- reaction Ir(MeCp)(chd)* → Ir(MeCp)* + chd* on Ir(111) precovered with 5.6 CO per nm², 1.61 nm² cell, chd: 1,3-cyclohexadiene: RPBE//rev-vdW-DF2 (remark: the clean surface's value is doubtful; DFT didn't follow the whole path; it binds differently on the clean surface) difference in gas-referenced transition-state energy between the covered and clean surfaces (covered − clean) 0.48 eV
- splitting of surface-bound Ni(CH2CHCH2)2 into surface-bound Ni(CH2CHCH2)(CH2CHCH) and H on the Al/Ni-terminated (110) face of NiAl already carrying 5.3 C2H5 adsorbates per square nanometer, 0.94 nm² cell: optB88-vdW//rev-vdW-DF2 (remark: the same calculation in rev-vdW-DF2 missed its lab check on clean surfaces' barriers; the layer has a lower arrangement that the search missed; the layer rearranges into a higher form than its reference, and a lower one may exist; it binds differently on the clean surface) difference in gas-referenced transition-state energy between the covered and clean surfaces (covered − clean) 1.46 eV
- dissociation of adsorbed SiH3CH3 into adsorbed CH3 and SiH3 on Si-terminated TaSi2(10-12) with 15.7 preadsorbed F atoms per nm², 1.53 nm² cell: r²SCAN+rVV10//rev-vdW-DF2 (remark: the same calculation in rev-vdW-DF2 missed its lab check on clean surfaces' barriers; the layer has a lower arrangement that the search missed; the barrier may be too high, as the path starts above the reactants' lowest state; the surface itself rearranges; counts from the reactant's rearranged layer; the top may be too high, as its layer is in a higher form than the reactant's; the search may have missed a lower arrangement of the layer; may include a further rebuilding of the surface; the clean surface's value is doubtful) difference in gas-referenced transition-state energy between the covered and clean surfaces (covered − clean) 0.88 eV
- Mo(PF3)6* → Mo(PF3)5* + PF3* on NH-precovered Mo(110) (6.8 NH/nm²), 1.75 nm² cell: r²SCAN+rVV10//rev-vdW-DF2 (remark: the same calculation in rev-vdW-DF2 missed its lab check on clean surfaces' barriers; only an estimate, as no saddle converged; the clean surface's value is doubtful) difference in gas-referenced transition-state energy between the covered and clean surfaces (covered − clean) 0.14 eV
- reaction Ru(chd)(CO)3* → Ru(CO)3* + chd* on Al-terminated RuAl(100) precovered with 22.3 Ru per nm², 1.61 nm² cell, chd: 1,3-cyclohexadiene: RPBE//rev-vdW-DF2 (remark: the barrier may be too high, as the path starts above the reactants' lowest state; the program warned about an electronic state; the search may have missed a lower arrangement of the layer; the clean surface's value is doubtful; it binds differently on the clean surface) difference in gas-referenced transition-state energy between the covered and clean surfaces (covered − clean) -3.20 eV
- reaction Ru(Me-amd)2(CO)2* + O* → Ru(CH3NC(CH3)NCH2)(Me-amd)(CO)2* + OH* on Ru(10-15) precovered with 5.9 O per nm², 1.69 nm² cell, Me-amd: N,N'-dimethylacetamidinate: rev-vdW-DF2 (remark: this method missed its lab check on clean surfaces' barriers; the layer rearranges into a higher form than its reference, and a lower one may exist; the search may have missed a lower arrangement of the layer; it binds differently on the clean surface; the clean surface's cell may differ in width) difference in gas-referenced transition-state energy between the covered and clean surfaces (covered − clean) 2.41 eV
- the reaction Ni(CH2CHCH2)(Cp)* → Ni(Cp)* + CH2CHCH2* on Ni/Si-terminated NiSi(111) precovered with 3.5 CH3 per nm², 1.16 nm² cell: r²SCAN+rVV10//rev-vdW-DF2 (remark: the same calculation in rev-vdW-DF2 missed its lab check on clean surfaces' barriers; the layer rearranges into a higher form than its reference, and a lower one may exist; DFT didn't follow the whole path; it binds differently on the clean surface) difference in gas-referenced transition-state energy between the covered and clean surfaces (covered − clean) 0.89 eV
- dissociation of adsorbed AlH(CH3)2 into adsorbed AlH(CH3) and CH3 on Al-terminated Al3Ti(110) with 15.0 preadsorbed F atoms per nm², 1.4 nm² cell: rev-vdW-DF2 (remark: this method missed its lab check on clean surfaces' barriers; the layer has a lower arrangement that the search missed; the barrier may be too high, as the path starts above the reactants' lowest state; the saddle has no imaginary mode on a rigid slab; the surface itself rearranges; the layer rearranges into a higher form than its reference, and a lower one may exist; may include a further rebuilding of the surface; the saddle is mainly another motion than the bond's breaking; it binds differently on the clean surface; the clean surface's value is doubtful) difference in gas-referenced transition-state energy between the covered and clean surfaces (covered − clean) 2.09 eV
- the reaction Si3H8* → SiH3SiH2SiH2* + H* on Si-terminated tetragonal MoSi2(112) precovered with 9.7 CO per nm², 1.24 nm² cell: rev-vdW-DF2 (remark: this method missed its lab check on clean surfaces' barriers; the layer has a lower arrangement that the search missed; the surface itself rearranges; counts from the reactant's rearranged layer; the top may be too high, as its layer is in a higher form than the reactant's; may include a further rebuilding of the surface; it binds differently on the clean surface; the top lies below the separated reactants or products) difference in gas-referenced transition-state energy between the covered and clean surfaces (covered − clean) 0.47 eV
- the reaction CH3CH(CH3)OH* → CH3CH(CH2)OH* + H* on Rh(111) precovered with 1.3 hfac per nm², 1.57 nm² cell, hfac: hexafluoroacetylacetonate: rev-vdW-DF2 (remark: this method missed its lab check on clean surfaces' barriers; the clean surface's cell may differ in width) difference in gas-referenced transition-state energy between the covered and clean surfaces (covered − clean) -0.60 eV
- reaction H2* → 2 H* on Co/Si-terminated CoSi(100) precovered with 13.7 Si per nm², 1.17 nm² cell: r²SCAN+rVV10//rev-vdW-DF2 (remark: the same calculation in rev-vdW-DF2 missed its lab check on clean surfaces' barriers; the slab's lower magnetic state isn't used; it binds differently on the clean surface) difference in gas-referenced transition-state energy between the covered and clean surfaces (covered − clean) 0.95 eV
- the reaction Ti(N(CH3)2)3(Cp)* → Ti(cyclo[CCHCHCHCH])(N(CH3)2)3* + H* on Si-terminated C54-TiSi2(111) precovered with 13.2 H per nm², 1.82 nm² cell: rev-vdW-DF2 (remark: this method missed its lab check on clean surfaces' barriers; the layer has a lower arrangement that the search missed; the surface itself rearranges; counts from the reactant's rearranged layer; the top may be too high, as its layer is in a higher form than the reactant's; the search may have missed a lower arrangement of the layer; may include a further rebuilding of the surface; the clean surface was searched harder than the layer; it binds differently on the clean surface) difference in gas-referenced transition-state energy between the covered and clean surfaces (covered − clean) 0.55 eV
- H loss from Si3H8* to give SiH3SiH2SiH2* and H* on the Si-terminated (112) facet of tetragonal-phase WSi2 already carrying 6.4 Br adatoms per nm², 1.24 nm² cell: r²SCAN+rVV10//rev-vdW-DF2 (remark: the same calculation in rev-vdW-DF2 missed its lab check on clean surfaces' barriers; the layer has a lower arrangement that the search missed; the surface itself rearranges; the layer rearranges into a higher form than its reference, and a lower one may exist; the saddle is mainly another motion than the bond's breaking; it binds differently on the clean surface) difference in gas-referenced transition-state energy between the covered and clean surfaces (covered − clean) 0.89 eV
- Si2H6* + Cl* → SiH3SiH2* + HCl* step on Si-terminated CoSi2(111) bearing a Cl precoverage of 9.0 atoms per nm², 1.12 nm² cell: RPBE//rev-vdW-DF2 (remark: the barrier may be too high, as the path starts above the reactants' lowest state; the surface itself rearranges; the layer rearranges into a higher form than its reference, and a lower one may exist; may include a further rebuilding of the surface; it binds differently on the clean surface) difference in gas-referenced transition-state energy between the covered and clean surfaces (covered − clean) 3.53 eV
- Al(CH3)2Cl* decomposition to Al(CH3)2* + Cl* over Al/Ir-terminated IrAl(110) with 15.6 atoms/nm² of predeposited iridium, 1.02 nm² cell: RPBE//rev-vdW-DF2 (remark: the barrier may be far too high, as the path may not begin at the reactant's lowest pose; the clean surface's value is doubtful) difference in gas-referenced transition-state energy between the covered and clean surfaces (covered − clean) -0.46 eV
- bond scission SiHCl3* → SiHCl2* + Cl* on Ru/Si-terminated CsCl-structure RuSi(110) bearing 2.1 coadsorbed trimethylenemethane per nm², 0.97 nm² cell, tmm: trimethylenemethane: optB88-vdW//rev-vdW-DF2 (remark: the same calculation in rev-vdW-DF2 missed its lab check on clean surfaces' barriers; the clean surface's value is doubtful) difference in gas-referenced transition-state energy between the covered and clean surfaces (covered − clean) -0.14 eV
- reaction SiH2Cl2* → SiH2Cl* + Cl* on Si-terminated PtSi(011) (axes b < a < c) precovered with 6.3 Cl per nm², 1.58 nm² cell: optB88-vdW//rev-vdW-DF2 (remark: the same calculation in rev-vdW-DF2 missed its lab check on clean surfaces' barriers; the barrier may be too high, as the path starts above the reactants' lowest state; the surface itself rearranges; the layer rearranges into a higher form than its reference, and a lower one may exist; it binds differently on the clean surface) difference in gas-referenced transition-state energy between the covered and clean surfaces (covered − clean) 1.86 eV
- Ni(CH2CHCH2)2* → Ni(CH2CHCH2)(CH2CCH2)* + H* on Cl-precovered, Si-terminated NiSi2(111) (7.8 Cl/nm²), 1.15 nm² cell: r²SCAN+rVV10//rev-vdW-DF2 (remark: the same calculation in rev-vdW-DF2 missed its lab check on clean surfaces' barriers; the surface itself rearranges; the layer rearranges into a higher form than its reference, and a lower one may exist; it binds differently on the clean surface) difference in gas-referenced transition-state energy between the covered and clean surfaces (covered − clean) 3.59 eV
- the reaction SiH3N(CH3)2* → SiH2N(CH3)2* + H* on Si-terminated MnP-type RhSi(011) (axes b < a < c) precovered with 10.1 F per nm², 1.58 nm² cell: r²SCAN+rVV10//rev-vdW-DF2 (remark: the same calculation in rev-vdW-DF2 missed its lab check on clean surfaces' barriers; the layer has a lower arrangement that the search missed; the surface itself rearranges; counts from the reactant's rearranged layer; may include a further rebuilding of the surface; it binds differently on the clean surface) difference in gas-referenced transition-state energy between the covered and clean surfaces (covered − clean) 1.08 eV
- the reaction SiH3CH3* → SiH2CH3* + H* on Si-terminated Mo3Si(110) precovered with 8.9 Cl per nm², 1.35 nm² cell: RPBE//rev-vdW-DF2 (remark: the layer rearranges into a higher form than its reference, and a lower one may exist; only an estimate, as no saddle converged; it binds differently on the clean surface) difference in gas-referenced transition-state energy between the covered and clean surfaces (covered − clean) 2.50 eV
- reaction Co(CO)(NO)* → Co(NO)* + CO* on Al/Co-terminated CoAl(110) precovered with 11.0 O per nm², 0.91 nm² cell: rev-vdW-DF2 (remark: this method missed its lab check on clean surfaces' barriers; the surface itself rearranges; the program warned about an electronic state; it binds differently on the clean surface) difference in gas-referenced transition-state energy between the covered and clean surfaces (covered − clean) 1.09 eV
- surface step Cu(acac)2* → Cu(acac)* + acac* on a θ-CuAl2(001) slab with Al termination carrying 1.6 preadsorbed CH3CH(CH2)CH3 per nm², 1.83 nm² cell, acac: acetylacetonate: RPBE//rev-vdW-DF2 (remark: the surface itself rearranges; counts from the reactant's rearranged layer; the clean surface's value is doubtful; it binds differently on the clean surface) difference in gas-referenced transition-state energy between the covered and clean surfaces (covered − clean) -0.09 eV
- reaction Al(C2H5)3* → Al(C2H5)2* + C2H5* on Al/Sc-terminated Al3Sc(111) precovered with 2.5 Me-amd per nm², 2.03 nm² cell, Me-amd: N,N'-dimethylacetamidinate: rev-vdW-DF2 (remark: this method missed its lab check on clean surfaces' barriers; the layer rearranges into a higher form than its reference, and a lower one may exist; the clean surface's cell may differ in width) difference in gas-referenced transition-state energy between the covered and clean surfaces (covered − clean) 1.24 eV